crystal	symmetry	case	theory	result
Fe2Ni3Zn	P4/mmm, No. 123	Pt_Ni defect (site 2 of 4), with 16.7% platinum	r²SCAN	DOS within ~0.4 eV of E_F 0.576 states/eV per atom; spin polarisation near the Fermi level -46.92 %; total magnetic moment per cell 14.32 μB; largest local spin magnetic moment μ_spin 3.028 μB
HfMoN2O2(110) surface	C2/m, No. 12	slab thickness = 11.2 Å	r²SCAN	mean nearest-neighbor separation 1.863 angstrom; slab thickness between the outermost nuclei 10.46 angstrom; minimum distance between any two atoms 1.701 angstrom